Compound	System	Method	Remark	Initial-state Ga 1s core-level binding energy shift relative to the Ga average in the defect-free film [eV]	Initial-state Ga 1s core-level shift (CLS) from the same atom's binding energy in the pristine structure [eV]
non-crystalline InGaZnO4	Ga atom (bonded to 4 O; 3.33 Å from the defect) at interstitial H (charge -1; as H on metal; nearest metals Ga at 1.6 Å, Ga at 2.1 Å, Zn at 3.3 Å, In at 3.3 Å and Ga at 3.3 Å)	r2SCAN meta-GGA	not checked against measurements; a learned potential made the glass; usually not the lowest form at this charge; without the cell's charged background, about 0.2 eV higher per unit of positive charge; with the core hole its sign may differ	-0.38	0.00